Compound  Case  Method  Remark  Result
fluorinated anatase TiO2(101), with 5.2 terminal F and 5.2 bridging F per nm²  surface Ti atom (bonded to 2 F and 4 O, and to N of the adsorbate; 1.3 Å below the adsorbate-free surface's top heavy atom) beside intact adsorbed pyridine, 0.86 nm⁻² coverage  r²SCAN ΔSCF on r²SCAN+rVV10 geometries  its lab check passed, but had no case like this; its calibration, in a metal, may not carry over; less sure, as electrons probably drifted into a level that the hole pulls down; less sure for a transition metal in a compound  binding energy E_b of the titanium 2p3/2 level with respect to the vacuum level of the surface without adsorbates (calibrated to one measured line) 465.69 eV
TiN(111) with NH adsorbed at 100% of the lattice positions that the next N atoms would occupy  surface Ti atom (bonded to 3 N, and to F of the adsorbate; 0.7 Å above the adsorbate-free surface's top heavy atom) beside adsorbed atomic F, 1.08 nm⁻² coverage  PBEsol ΔSCF on r²SCAN+rVV10 geometries  its lab check passed, but had no case like this; an idealized termination; its calibration, in a metal, may not carry over; a bond of the surface opens  E_B(Ti 2p3/2) (E_F = 0, calibrated to one experimental line) 455.69 eV
silicon (100) surface in the 2×1 reconstruction with one chlorine atom bonded to each dimer atom  Ti atom (in C4H12O4Ti; bonded to 4 O, and to Cl of the surface) of reacted Ti(OMe)4 (turned into C4H12ClO4Ti (with Cl from the slab, on Si)), 0.85 nm⁻² coverage  r²SCAN ΔSCF on r²SCAN+rVV10 geometries  its lab check passed, but had no case like this; its calibration, in a metal, may not carry over; other products may be lower; less sure, as electrons probably drifted into a level that the hole pulls down; less sure for a transition metal in a compound  binding energy E_b of the titanium 2p3/2 level with respect to the vacuum level of the surface without adsorbates (calibrated to one measured line) 462.75 eV
pristine p(2×2)-reconstructed Ge(100) with buckled dimers  Ti atom (bonded to 4 N, and to Ge of the surface) of intact adsorbed Ti(NMe2)4, 0.78 nm⁻² coverage  PBEsol ΔSCF on r²SCAN+rVV10 geometries  its lab check passed, but had no case like this; its calibration, in a metal, may not carry over; less sure, as electrons probably drifted into a level that the hole pulls down; less sure for a transition metal in a compound  binding energy E_b of the titanium 2p3/2 level with respect to the vacuum level of the surface without adsorbates (calibrated to one measured line) 460.25 eV
hydroxylated wurtzite ZnO(0001) with a bridging OH density of 5.6 × 10¹⁴ cm⁻²  Ti atom (in C9H21O3Ti; bonded to 3 O, and to 2 O of the surface) of the adsorbed product of the step O-H* + Ti(OiPr)4 → O-Ti(OiPr)3* + iPrOH, 0.92 nm⁻² coverage  HSE06 ΔSCF on r²SCAN+rVV10 geometries  its lab check passed, but had no case like this; the slab has an unscreened polarization field; the slab's own field lowers the top's lines by roughly 0.2 eV against the substrate's; its calibration, in a metal, may not carry over; the product may have lower forms; less sure for a transition metal in a compound  binding energy E_b of the titanium 2p3/2 level with respect to the vacuum level of the surface without adsorbates (calibrated to one measured line) 459.70 eV
bare (001) surface of C54-TiSi2  surface Ti atom (bonded to 8 Si, and to O and C of the adsorbate; level with the adsorbate-free surface's top heavy atom) beside reacted W(CO)6 (split into C6O5W (on Si and Ti) and O (on Si and Ti)), 0.64 nm⁻² coverage  r²SCAN ΔSCF on r²SCAN+rVV10 geometries  its lab check passed, but had no case like this; the thin slab distorts; the surface is metastable, as it has a lower form; its calibration, in a metal, may not carry over; other products may be lower  E_B(Ti 2p3/2) (E_F = 0, calibrated to one experimental line) 454.04 eV
bare Ir(111)  Ti atom (bonded to 4 I, and to 4 Ir of the surface) of intact adsorbed TiI4, coverage 0.98 per nm²  RPBE ΔSCF on r²SCAN+rVV10 geometries  its lab check passed, but had no case like this; partly dissociated, with a bond stretched by over 18%; its calibration, in a metal, may not carry over; at best metastable, as a reacted form is lower; less sure for a transition metal in a compound  E_B(Ti 2p3/2) (E_F = 0, calibrated to one experimental line) 454.47 eV
bare Ti(0001)  surface Ti atom (bonded to 2 H and 9 Ti, and to C of the adsorbate; level with the adsorbate-free surface's top heavy atom) beside reacted SiMe2(NMe2)2 (split into C4H10NSi (on Ti), 2 × H (on Ti) and C2H6N (on Ti)), coverage 0.84 per nm²  PBEsol ΔSCF on r²SCAN+rVV10 geometries  its lab check passed, but had no case like this; other products may be lower  E_B(Ti 2p3/2) (E_F = 0, calibrated to one experimental line) 453.86 eV; Ti 2p3/2 relative binding energy (substrate line set to zero) 0.12 eV
bare amorphous Al2O3 substrate  Ti atom (bonded to 4 Cl, and to 2 O of the surface) of intact adsorbed TiCl4, 0.90 nm⁻² coverage  HSE06 ΔSCF on r²SCAN+rVV10 geometries  its lab check passed, but had no case like this; one small patch, and a learned potential made the glass; its calibration, in a metal, may not carry over; at best metastable, as a reacted form is lower; less sure, as electrons probably drifted into a level that the hole pulls down; less sure for a transition metal in a compound  binding energy E_b of the titanium 2p3/2 level with respect to the vacuum level of the surface without adsorbates (calibrated to one measured line) 464.29 eV
monoclinic HfO2(010) between TiN(001) electrodes with 7.5 more O per nm²  Ti atom (bonded to 5 N at 2.06 to 2.14 Å and 1 O at 2.10 Å; bonded to the added O; 2.3 Å into the electrode from the electrode's outer plane) at interstitial O (0.3 Å into the electrode from the electrode's outer plane) in a stack  PBEsol ΔSCF on r²SCAN geometries  atoms' shifts narrowly missed their lab check; one small model of the interface; includes a wider rearrangement of the stack; atoms move off their sites  Ti 2p3/2 core-electron binding energy (CEBE) from the Fermi level, with one-line calibration to experiment 455.86 eV; Ti 2p BE shift vs. the mean BE inside the defect-free electrode 0.28 eV; initial-state term of the Ti 2p XPS chemical shift, measured from the mean peak position within the electrode of the model without the defect 0.28 eV; final-state (FS) part of the titanium 2p photoemission shift from the average line inside the electrode before the defect is introduced 0.00 eV